Calculated properties

Task: estimate the harmonic transition-state theory on r2SCAN+rVV10//rev-vdW-DF2 result for the reaction Ru(Me-amd)2* → Ru(Me-amd)* + Me-amd* on Ru(10-11) (Me-amd: N,N'-dimethylacetamidinate) (remark: the same calculation in rev-vdW-DF2 missed its lab check on barriers; a much lower path may exist; DFT didn't follow the whole path).
Answer: decadic logarithm of the forward rate coefficient in s⁻¹ at 200 °C -2.8, decadic logarithm of the forward rate coefficient in s⁻¹ at 300 °C 0.3, decadic logarithm of the forward rate coefficient in s⁻¹ at 400 °C 2.5 and 300 °C reverse rate constant per site at unit coverages, log10(k/s⁻¹) -1.3

Task: estimate the harmonic transition-state theory on RPBE//rev-vdW-DF2 result for the reaction Al(CH3)2Cl* + RuCl4* → Al(CH3)2Cl2* + RuCl3* on Al-terminated RuAl(100) (remark: close to its periodic image, so may depend on the cell's size; further bonds break past the saddle).
Answer: log10 of the forward rate constant in site⁻¹ s⁻¹ at 200 °C and unit coverages -0.1, log10 of the forward rate constant in site⁻¹ s⁻¹ at 300 °C and unit coverages 2.1 and log10 of the forward rate constant in site⁻¹ s⁻¹ at 400 °C and unit coverages 3.5

Task: estimate the harmonic transition-state theory on rev-vdW-DF2 result for SiClN(CH$_3$)$_2$* dissociation to SiN(CH$_3$)$_2$* + Cl* on Ni-terminated δ-Ni$_2$Si(100) (cell axes ordered b < a < c) (remark: this method missed its lab check on barriers).
Answer: decadic logarithm of the forward rate coefficient in s⁻¹ at 200 °C 9.9, decadic logarithm of the forward rate coefficient in s⁻¹ at 300 °C 10.6, decadic logarithm of the forward rate coefficient in s⁻¹ at 400 °C 11.1 and 300 °C reverse rate constant per site at unit coverages, log10(k/s⁻¹) 10.3

Q: What does harmonic transition-state theory on optB88-vdW//rev-vdW-DF2 give for CCHCHC* dissociation into CHCHC* and C* on Ir(211) (remark: the same calculation in rev-vdW-DF2 missed its lab check on barriers; a much lower path may exist)?
A: The decadic logarithm of the forward rate coefficient in s⁻¹ at 200 °C is 0.6, the decadic logarithm of the forward rate coefficient in s⁻¹ at 300 °C is 2.8, the decadic logarithm of the forward rate coefficient in s⁻¹ at 400 °C is 4.3 and the 300 °C reverse rate constant per site at unit coverages, log10(k/s⁻¹) is -0.7.

Task: estimate the harmonic transition-state theory on optB88-vdW//rev-vdW-DF2 result for the reaction Mo((CH3)3CN)(N(CH3)2)2* → Mo(N(CH3)2)2* + (CH3)3CN* on Si-terminated Mo3Si(110) (remark: the same calculation in rev-vdW-DF2 missed its lab check on barriers).
Answer: decadic logarithm of the forward rate coefficient in s⁻¹ at 200 °C 4.1, decadic logarithm of the forward rate coefficient in s⁻¹ at 300 °C 5.6, decadic logarithm of the forward rate coefficient in s⁻¹ at 400 °C 6.7 and 300 °C reverse rate constant per site at unit coverages, log10(k/s⁻¹) -0.2

Q: What does harmonic transition-state theory on rev-vdW-DF2 give for the reaction IrCp(CO)2* + H* → Ir(CO)2* + CpH* on Al/Ir-terminated IrAl(110) (remark: this method missed its lab check on barriers; a much lower path may exist; DFT didn't follow the whole path)?
A: The log10 of the forward rate constant in site⁻¹ s⁻¹ at 200 °C and unit coverages is -6.2, the log10 of the forward rate constant in site⁻¹ s⁻¹ at 300 °C and unit coverages is -2.8, the log10 of the forward rate constant in site⁻¹ s⁻¹ at 400 °C and unit coverages is -0.4 and the 300 °C reverse rate constant per site at unit coverages, log10(k/s⁻¹) is -4.2.

Q: What does harmonic transition-state theory on rev-vdW-DF2 give for the cleavage of adsorbed SiBrI into adsorbed SiBr and one I adatom on the Si-terminated (021) face of TiSi$_2$ in the C49 structure (lattice constants ordered a < c < b) (remark: this method missed its lab check on barriers; the saddle has no imaginary mode on a rigid slab)?
A: The decadic logarithm of the forward rate coefficient in s⁻¹ at 200 °C is 12.1, the decadic logarithm of the forward rate coefficient in s⁻¹ at 300 °C is 12.1, the decadic logarithm of the forward rate coefficient in s⁻¹ at 400 °C is 12.1 and the 300 °C reverse rate constant per site at unit coverages, log10(k/s⁻¹) is 4.7.

Q: What does harmonic transition-state theory on RPBE//rev-vdW-DF2 give for the dissociation step *CHNH → *CH + *NH on the (100) facet of TiN terminated by both N and Ti?
A: The decadic logarithm of the forward rate coefficient in s⁻¹ at 200 °C is -5.9, the decadic logarithm of the forward rate coefficient in s⁻¹ at 300 °C is -2.6, the decadic logarithm of the forward rate coefficient in s⁻¹ at 400 °C is -0.3 and the 300 °C reverse rate constant per site at unit coverages, log10(k/s⁻¹) is 6.7.

Task: estimate the harmonic transition-state theory on optB88-vdW//rev-vdW-DF2 result for BO* dissociation to B* and O* on the Si-terminated NbSi$_2$(10$\bar{1}$2) surface (remark: the same calculation in rev-vdW-DF2 missed its lab check on barriers).
Answer: decadic logarithm of the forward rate coefficient in s⁻¹ at 200 °C 6.3, decadic logarithm of the forward rate coefficient in s⁻¹ at 300 °C 7.4 and decadic logarithm of the forward rate coefficient in s⁻¹ at 400 °C 8.2

Task: estimate the harmonic transition-state theory on r2SCAN+rVV10//rev-vdW-DF2 result for the reaction H2* + Cl* → HCl* + H* on Mo(110) precovered with 8.9 Cl per nm² (1.12 nm² cell) (remark: the same calculation in rev-vdW-DF2 missed its lab check on clean surfaces' barriers; the barrier may be too high, as the path starts above the reactants' lowest state; the layer rearranges into a higher form than its reference, and a lower one may exist).
Answer: log10 of the forward rate constant in site⁻¹ s⁻¹ at 200 °C and unit coverages -2.6, log10 of the forward rate constant in site⁻¹ s⁻¹ at 300 °C and unit coverages -0.6 and log10 of the forward rate constant in site⁻¹ s⁻¹ at 400 °C and unit coverages 0.8

Task: estimate the harmonic transition-state theory on optB88-vdW//rev-vdW-DF2 result for the reaction AlCpCl* → AlCl* + (Cp)* on Al-terminated Al3Ta(110) (remark: the same calculation in rev-vdW-DF2 missed its lab check on barriers).
Answer: decadic logarithm of the forward rate coefficient in s⁻¹ at 200 °C 5.5, decadic logarithm of the forward rate coefficient in s⁻¹ at 300 °C 6.8, decadic logarithm of the forward rate coefficient in s⁻¹ at 400 °C 7.7 and 300 °C reverse rate constant per site at unit coverages, log10(k/s⁻¹) 10.5

Q: What does harmonic transition-state theory on rev-vdW-DF2 give for the reaction SiCH3* + H* → CH4* + Si* on Si-terminated hexagonal MoSi2(10-11) (remark: this method missed its lab check on barriers)?
A: The log10 of the forward rate constant in site⁻¹ s⁻¹ at 200 °C and unit coverages is -8.9, the log10 of the forward rate constant in site⁻¹ s⁻¹ at 300 °C and unit coverages is -5.0, the log10 of the forward rate constant in site⁻¹ s⁻¹ at 400 °C and unit coverages is -2.3 and the 300 °C reverse rate constant per site at unit coverages, log10(k/s⁻¹) is -3.1.

Q: What does harmonic transition-state theory on r2SCAN+rVV10//rev-vdW-DF2 give for the reaction Mo((CH3)3CN)2(HN(CH3)2)(N(CH3)2)(NH)* → Mo((CH3)3CN)2(N(CH3)2)(NH)* + HN(CH3)2* on Mo/N-terminated β-Mo2N(001) (remark: the same calculation in rev-vdW-DF2 missed its lab check on barriers)?
A: The decadic logarithm of the forward rate coefficient in s⁻¹ at 200 °C is 12.0, the decadic logarithm of the forward rate coefficient in s⁻¹ at 300 °C is 12.2 and the decadic logarithm of the forward rate coefficient in s⁻¹ at 400 °C is 12.4.

Task: estimate the harmonic transition-state theory on rev-vdW-DF2 result for the reaction Al(CH3CH(CH3)O)(N(CH3)2)* → Al(N(CH3)2)* + CH3CH(CH3)O* on Al-terminated γ-TiAl(110) (remark: this method missed its lab check on barriers).
Answer: decadic logarithm of the forward rate coefficient in s⁻¹ at 200 °C 4.7, decadic logarithm of the forward rate coefficient in s⁻¹ at 300 °C 6.3, decadic logarithm of the forward rate coefficient in s⁻¹ at 400 °C 7.4 and 300 °C reverse rate constant per site at unit coverages, log10(k/s⁻¹) 10.6

Q: What does harmonic transition-state theory on r2SCAN+rVV10//rev-vdW-DF2 give for the reaction Rh(cod)(Cp)* → Rh(cyclo[CH2CH2CHCHCH2CHCHCH])(Cp)* + H* on Rh(111) precovered with 7.6 O per nm² (1.57 nm² cell, cod: 1,5-cyclooctadiene) (remark: the same calculation in rev-vdW-DF2 missed its lab check on clean surfaces' barriers; the layer rearranges into a higher form than its reference, and a lower one may exist; the search may have missed a lower arrangement of the layer; the slab's lower magnetic state isn't used; may be too fast, as any rise to the separated fragments isn't counted)?
A: The decadic logarithm of the forward rate coefficient in s⁻¹ at 200 °C is 6.5, the decadic logarithm of the forward rate coefficient in s⁻¹ at 300 °C is 7.8 and the decadic logarithm of the forward rate coefficient in s⁻¹ at 400 °C is 8.7.

Q: What does harmonic transition-state theory on r2SCAN+rVV10//rev-vdW-DF2 give for ring scission of cyclo[CCCHCHCH]* giving the open chain CCHCHCHC* on Si-terminated NiSi$_2$(111) (remark: the same calculation in rev-vdW-DF2 missed its lab check on barriers)?
A: The decadic logarithm of the forward rate coefficient in s⁻¹ at 200 °C is -16.7, the decadic logarithm of the forward rate coefficient in s⁻¹ at 300 °C is -11.4 and the decadic logarithm of the forward rate coefficient in s⁻¹ at 400 °C is -7.6.

Q: What does harmonic transition-state theory on optB88-vdW//rev-vdW-DF2 give for H transfer from adsorbed CpH to the Si-terminated TaSi$_2$(10$\bar{1}$2) surface to leave adsorbed Cp (remark: the same calculation in rev-vdW-DF2 missed its lab check on barriers; a much lower path may exist)?
A: The decadic logarithm of the forward rate coefficient in s⁻¹ at 200 °C is 3.2, the decadic logarithm of the forward rate coefficient in s⁻¹ at 300 °C is 5.1, the decadic logarithm of the forward rate coefficient in s⁻¹ at 400 °C is 6.5, the 300 °C reverse rate constant per site at unit coverages, log10(k/s⁻¹) is 4.2 and the log10 of the reactive sticking coefficient at 300 °C is -2.9.

Q: What does harmonic transition-state theory on r2SCAN+rVV10//rev-vdW-DF2 give for acac ligand transfer from adsorbed Ni(acac)2 to the Ni(111) surface leaving adsorbed Ni(acac) (acac: acetylacetonate) (remark: the same calculation in rev-vdW-DF2 missed its lab check on barriers; its magnetic state may differ from rev-vdW-DF2's; close to its periodic image, so may depend on the cell's size; no saddle, and the path may rise further)?
A: The decadic logarithm of the forward rate coefficient in s⁻¹ at 200 °C is 9.7, the decadic logarithm of the forward rate coefficient in s⁻¹ at 300 °C is 10.5 and the decadic logarithm of the forward rate coefficient in s⁻¹ at 400 °C is 11.0.

Q: What does harmonic transition-state theory on RPBE//rev-vdW-DF2 give for HI* → H* + I* on Al/Ni-terminated NiAl(110) (remark: no saddle, as the path falls straight to the products)?
A: The decadic logarithm of the forward rate coefficient in s⁻¹ at 200 °C is 11.9, the decadic logarithm of the forward rate coefficient in s⁻¹ at 300 °C is 12.0, the decadic logarithm of the forward rate coefficient in s⁻¹ at 400 °C is 12.0, the 300 °C reverse rate constant per site at unit coverages, log10(k/s⁻¹) is 2.1 and the log10 of the reactive sticking coefficient at 300 °C is -2.3.

Task: estimate the harmonic transition-state theory on RPBE//rev-vdW-DF2 result for the reaction Ta(NH)F2* → Ta(NH)F* + F* on N-terminated ε-TaN(10-11) (remark: an earlier saddle may be higher).
Answer: decadic logarithm of the forward rate coefficient in s⁻¹ at 200 °C 5.7, decadic logarithm of the forward rate coefficient in s⁻¹ at 300 °C 7.0, decadic logarithm of the forward rate coefficient in s⁻¹ at 400 °C 7.9 and 300 °C reverse rate constant per site at unit coverages, log10(k/s⁻¹) 3.1

Q: What does harmonic transition-state theory on optB88-vdW//rev-vdW-DF2 give for the elementary step CF$_2$C(O)CC(CF)O* + * → CF$_2$C(O)CCO* + CF* on Cu(111) (remark: the same calculation in rev-vdW-DF2 missed its lab check on barriers)?
A: The decadic logarithm of the forward rate coefficient in s⁻¹ at 200 °C is 3.2, the decadic logarithm of the forward rate coefficient in s⁻¹ at 300 °C is 4.9, the decadic logarithm of the forward rate coefficient in s⁻¹ at 400 °C is 6.1 and the 300 °C reverse rate constant per site at unit coverages, log10(k/s⁻¹) is 3.6.

Q: What does harmonic transition-state theory on optB88-vdW//rev-vdW-DF2 give for the reaction Al(acac)(CH3)* → Al(acac)* + CH3* on Al/Sc-terminated Al3Sc(111) (acac: acetylacetonate) (remark: the same calculation in rev-vdW-DF2 missed its lab check on barriers)?
A: The decadic logarithm of the forward rate coefficient in s⁻¹ at 200 °C is 0.5, the decadic logarithm of the forward rate coefficient in s⁻¹ at 300 °C is 2.8, the decadic logarithm of the forward rate coefficient in s⁻¹ at 400 °C is 4.3 and the 300 °C reverse rate constant per site at unit coverages, log10(k/s⁻¹) is 7.7.

Q: What does harmonic transition-state theory on optB88-vdW//rev-vdW-DF2 give for dissociation of adsorbed WO$_2$F$_2$ into WOF$_2$* and O* on Si-terminated t-WSi$_2$(112) (tetragonal) (remark: the same calculation in rev-vdW-DF2 missed its lab check on barriers)?
A: The decadic logarithm of the forward rate coefficient in s⁻¹ at 200 °C is 0.3, the decadic logarithm of the forward rate coefficient in s⁻¹ at 300 °C is 2.4, the decadic logarithm of the forward rate coefficient in s⁻¹ at 400 °C is 3.9 and the log10 of the reactive sticking coefficient at 300 °C is 0.0.

Q: What does harmonic transition-state theory on r2SCAN+rVV10//rev-vdW-DF2 give for *HCOOH → *HCOO + *H over Co(0001) (remark: the same calculation in rev-vdW-DF2 missed its lab check on barriers)?
A: The decadic logarithm of the forward rate coefficient in s⁻¹ at 200 °C is 10.6, the decadic logarithm of the forward rate coefficient in s⁻¹ at 300 °C is 11.1, the decadic logarithm of the forward rate coefficient in s⁻¹ at 400 °C is 11.4, the 300 °C reverse rate constant per site at unit coverages, log10(k/s⁻¹) is 2.8 and the log10 of the reactive sticking coefficient at 300 °C is 0.0.